Simulation summary

formula & space group & system & method & remark & result \\
\hline
TiAlN2 & I4_1/amd, tetragonal & interstitial Sb diffusion, atomically ordered alloy & DFT (r2SCAN) & - & QTAIM (Bader) net atomic charge of Sb at the saddle point 0.03 e; m_Sb at the TS 0 Bohr magnetons; relaxation volume ΔV_rel at the transition state 38.4 Å^3; closest Sb-N contact in the saddle-point configuration 2.02 Å; closest Sb-Al contact in the saddle-point configuration 2.23 Å; closest Sb-Ti contact in the saddle-point configuration 2.33 Å \\
amorphous TiN with one added Sb atom & - & starting positions at the largest voids, after relaxation, mean over sites & DFT (r2SCAN) & a learned potential made the glass & q_Bader(Sb) at the lowest-barrier saddle point -0.36 e; QTAIM atomic volume of Sb at the saddle point of the hop with the smallest migration barrier 25.7 Å^3; atomic magnetic moment of Sb at the saddle of the minimum-barrier hop 0 Bohr magnetons; shortest interatomic distance to Sb at the saddle point of the minimum-barrier jump 2.25 Å \\
α-cristobalite SiO2(101) surface with 4.9 single silanol groups per nm² & - & Sb atom (in C3H9ClSbSiTe; bonded to Cl and Te, and to O of the surface) of the adsorbed product of the step O-SbCl2* + Te(SiMe3)2 → O-SbCl(Te(SiMe3))* + SiMe3Cl (earlier: SbCl3 binds at O-H and loses Cl as HCl), surface concentration Γ = 0.61 nm⁻² & r²SCAN on r²SCAN+rVV10 geometries & the product may have lower forms & net Bader charge of the antimony atom in the ground state 1.51 e \\
Mo2C & Pbcn, orthorhombic & interstitial Sb (Sb_i) & DFT (r2SCAN) & - & Sb Bader charge -0.27 e; local magnetic moment on Sb 0 Bohr magnetons; relaxation volume 23.2 Å^3; minimum Sb-Mo distance 2.46 Å; minimum Sb-C distance 2.84 Å \\
interstitial Sb in organosilicate glass (SiCOH) where methyl groups number one-third of the Si atoms & - & in charge state 0, mean value across supercells & DFT (r2SCAN) & the glass is a bond-switching model & Bader charge on the antimony (Sb) atom before migration 0.37 e; net spin moment at the initial site of the migration path 1 Bohr magnetons; minimum Sb–neighbour separation at the beginning of the migration path 2.17 Å; strain energy of the amorphous host at the initial state of the hop 4.27 eV \\
one Sb interstitial in phosphorus-doped silica glass with one P per eight Si & - & in the +3 charge state, mean over the most stable site of each cell & DFT (r2SCAN) & the glass is a bond-switching model & q_Bader(Sb) 2.13 e; total magnetisation 0.0 Bohr magnetons \\
TiTaN2 & I4_1/amd, tetragonal & Sb replacing N (SbN), atomically ordered alloy & DFT (r2SCAN) & - & Sb Bader charge -0.96 e; local magnetic moment on Sb 0 Bohr magnetons; relaxation volume 24.2 Å^3; minimum Sb-Ti distance 2.43 Å; minimum Sb-Ta distance 2.51 Å; minimum Sb-N distance 2.96 Å \\